Computed values

Formula  Symmetry  Method  Result
HfMnRh$_6$  P4/mmm  DFT (r2SCAN)  average Bader volume per Hf atom 11.5 Å³; average Bader volume per Mn atom 10.0 Å³; average Bader volume per Rh atom 15.6 Å³
C$_{18}$H$_{18}$Cu$_3$N$_{18}$Na$_2$O$_6$  P$\bar{1}$  r2SCAN+rVV10  average Bader volume per Na atom 8.5 Å³; average Bader volume per Cu atom 10.7 Å³; average Bader volume per C atom 9.3 Å³; average Bader volume per O atom 13.7 Å³; average Bader volume per N atom 14.5 Å³; average Bader volume per H atom 6.6 Å³
C$_{30}$H$_{24}$F$_6$N$_8$O$_8$S$_2$Zn  P$\bar{1}$  r2SCAN+rVV10  average Bader volume per Zn atom 9.1 Å³; average Bader volume per C atom 9.2 Å³; average Bader volume per O atom 17.1 Å³; average Bader volume per N atom 13.9 Å³; average Bader volume per H atom 5.6 Å³; average Bader volume per S atom 4.9 Å³
CaCoZn$_{11}$  C2/m  DFT (r2SCAN)  average Bader volume per Ca atom 13.4 Å³; average Bader volume per Co atom 13.9 Å³; average Bader volume per Zn atom 15.2 Å³